DFT results

Sr2Ag2ZrSe5 in C2/m by OFR2 (remark: doubtful: it includes the strain energy of another functional's geometry) => formation energy -1.3 eV per atom
In3P2As(010) in Cc, #9, 18.9 Å thick film by MVS => electron affinity 3.9 eV